Simulation summary

## K2HfTeO6 in Fm-3m
r2SCAN meta-GGA results
K 3p orbital occupancy per atom: 6.0
centroid of the occupied K 3p PDOS (E_VBM = 0): -11.07 eV
Hf 5d orbital occupancy per atom: 1.8
centroid of the occupied Hf 5d PDOS (E_VBM = 0): -3.34 eV
Te 5s orbital occupancy per atom: 0.7
centroid of the occupied Te 5s PDOS (E_VBM = 0): -9.51 eV

## Mg2CrTa2O8 in P-1
r2SCAN meta-GGA results
average spin moment m_s per Cr site including the moments it induces: 3.97 Bohr magnetons

## ZrFe5 in P6/mmm
r2SCAN meta-GGA results
Zr-site V_zz: 9.98 ×10²¹ V/m²
quadrupole asymmetry parameter for zirconium: 0.00
Zr quadrupolar coupling magnitude: 42.5 MHz
highest pure quadrupole resonance frequency of zirconium: 12.7 MHz

## YAcFe2O6 in Cm
HSE06 hybrid DFT results
computed smallest valence-to-conduction band separation at the same k-point: 3.61 eV
computed band gap with SOC: 3.59 eV